Simulation summary

a free-standing (101) film of 6 cation layers cut from anatase (I41/amd) TiO2, 2×1 cell, bare, doped with 1 Al for Ti and 1 interstitial H per 39 Å² cell, dopants in the second cation layer / one-shot HSE06 on r²SCAN+rVV10 orbitals and geometries (remark: the same calculation in r2SCAN+rVV10 missed its lab check) / segregation energy from the film's middle (negative if favorable) -0.102 eV per Al
a free-standing (001) film of 6 cation layers cut from antipolar orthorhombic (Pbca) ZrO2, indexed on a 10.1 × 5.3 × 5.1 Å cell, bare, doped with 2 Al for Zr and 1 O vacancy per 53 Å² cell, dopants in the second cation layer / PBEsol on r²SCAN+rVV10 geometries (remark: the same calculation in r2SCAN+rVV10 missed its lab check; includes a lasting rearrangement of the host; the doped film is only metastable with the dopants in the middle; includes a rearrangement of a face with the dopants in the middle) / segregation energy from the film's middle (negative if favorable) -0.722 eV per Al